First-principles data

Compound & Symmetry & Method & Remark & ΔEf [eV atom⁻¹] & experiment \\
\hline
trigonal Mo₂S₂Se₄Ti & P3m1, no. 156 & r2SCAN+D3(BJ) & - & -0.96 & - \\
Ca2Mg3Cu2 & C2/m & PET-OMat-S (machine-learned potential) & - & -0.13 & - \\
rhombohedral Cl₆In₂KY & R3, no. 146 & MACE-MPA-0 (machine-learned potential) & - & -1.78 & - \\
trigonal Nb₂S₃Se₃W & P3m1, no. 156 & r2SCAN+D3(BJ) & - & -0.89 & - \\
monoclinic O₃SiSn & P2/c, no. 13 & SCAN+rVV10 & - & -2.41 & - \\
CsCN & R3m & GGA-PBEsol & - & -0.22 & CsCN (Pm-3m): formation enthalpy = -27 kcal/mol (298 K) \\
rhombohedral B₂CLa & R3̄m, no. 166 & MACE-MPA-0 (machine-learned potential) & - & -0.52 & - \\
Ba2OsAs2 & I4/mmm & r²SCAN & doubtful: it includes the strain energy of another functional's geometry & -0.41 & - \\
Mg5Se4Te & I4/mmm & MACE-MPA-0 (machine-learned potential) & - & -1.14 & - \\
rhombohedral F₆SnZn & R3̄, no. 148 & GGA-PBEsol & - & -2.43 & - \\
Pt2Re2Se5Te3 & P3m1 & rev-vdW-DF2 & - & 0.04 & - \\
rhombohedral Au₂C₃In₂ & R3m, no. 160 & revTPSS & doubtful: it includes the strain energy of another functional's geometry & 1.37 & - \\
Cd3Se2Te & P3m1 & SevenNet-0 (machine-learned potential) & - & -0.57 & - \\
monoclinic Cs₄O₄Sn & C2/m, no. 12 & N12 & doubtful: it includes the strain energy of another functional's geometry & -1.21 & - \\
orthorhombic In₂ScTe₄ & Imma, no. 74 & GGA-PBEsol & - & -0.55 & - \\
monoclinic AuH₂LiS₂ & Pm, no. 6 & GGA-PBEsol & - & -0.34 & - \\
orthorhombic NbTa₂W₅ & Cmmm, no. 65 & rev-vdW-DF2 & doubtful: it includes the strain energy of another functional's geometry & -0.08 & - \\
Hf3Pd & Pm-3n & PET-OMat-S (machine-learned potential) & - & -0.27 & - \\
rhombohedral Cu₃K₂P₂Rb & R3̄m, no. 166 & LDA & doubtful: it includes the strain energy of another functional's geometry & -0.31 & - \\
tetragonal O₅Rb₄W & I4, no. 79 & r²SCAN & - & -2.06 & - \\
cubic In₃Sr & Pm3̄m, no. 221 & GGA-PBEsol & - & -0.33 & - \\
In4N3P & R3m & GGA-PBEsol & - & 0.05 & - \\
stannite-type Cu₂GeS₄Zn & - & optB86b-vdW & doubtful: it includes the strain energy of another functional's geometry & -0.54 & - \\
tetragonal O₃SnTi & I4/m, no. 87 & vdW-DF-C09 & doubtful: it includes the strain energy of another functional's geometry & -2.59 & - \\
tetragonal Co₄NiRuTa₄ & P4/mmm, no. 123 & r²SCAN & doubtful: it includes the strain energy of another functional's geometry & -0.15 & - \\
hexagonal ordered GaTe₀.₅Se₀.₅ & P6̄m2, no. 187 & r2SCAN+D3(BJ) & - & -0.52 & - \\
tetragonal ordered YIn₀.₅Ga₀.₅ & P4/mmm, no. 123 & r²SCAN & - & -0.64 & - \\
monoclinic ordered CdS₀.₇₅Te₀.₁₂₅Se₀.₁₂₅ & Pm, no. 6 & r²SCAN & - & -0.74 & - \\
hexagonal ErHS & P6̄m2, no. 187 & GGA-PBEsol & - & -1.48 & - \\
tetragonal O₂Pb₂Se₂Zr & I4/mmm, no. 139 & HSE & - & -1.63 & - \\
ZnAl4As4S & R3m & r²SCAN & - & -0.70 & - \\
orthorhombic CdLa₂O₄ & Cmce, no. 64 & GGA-PBEsol & - & -2.66 & - \\